{"compound": "AlB3N2P2", "space_group": "Cm", "method": "PBE+D3(BJ)", "E_f [eV atom⁻¹]": -0.35}
{"compound": "NbWSe3Te", "space_group": "P3m1", "method": "optB88-vdW", "remark": "doubtful: it includes the strain energy of another functional's geometry", "E_f [eV atom⁻¹]": -0.54}
{"compound": "InBP₂", "space_group": "No. 156", "method": "PET-OMat-S (machine-learned potential)", "E_f [eV atom⁻¹]": 0.15}
{"compound": "VMo₂As", "space_group": "No. 121", "method": "GGA-PBE", "E_f [eV atom⁻¹]": -0.18}